Computed values

When tetragonal Pb₄CdTe₅ (I4/mmm) ((001) in-plane biaxial strain of +1%) is calculated with DFT (PBEsol), the volume is 32.8 Å³/atom.